Task: estimate the r2SCAN meta-GGA result for Cd$_3$PbSn$_2$Se$_4$Te$_2$ [#5].
Answer: mean nearest-neighbour (NN) distance of lead for a coordination number of 6 3.108 Å and mean nearest-neighbour (NN) distance of cadmium for a coordination number of 6 2.968 Å